WC gives the (111) surface plane of RhPt3 in Pm-3m (4.5 Å film) a calculated band gap of 0.0 eV.
TPSS gives Zr3Si2Ge in C2/c (remark: doubtful: it includes the strain energy of another functional's geometry) an energy of mixing from ZrSi and ZrGe in the Cmcm structure of 9.555 meV/atom.